Computed values

[optB86b-vdW] H₄MnO₂BrCl in Cm (remark: not the ground state; doubtful: it includes the strain energy of another functional's geometry): energy of mixing from H4MnO2Cl2 and H4MnO2Br2 in the C2/m structure = 2.928 meV/atom